DFT results

Sc₃InS₆ [R3, no. 146], V_S defect, 9b (0.0 0.69 0.6), allowed μi giving the lowest defect E_form | r²SCAN with HSE06 band edges (remark: further charges may be stable) | formation energy with Fermi level in mid gap: 1.32 eV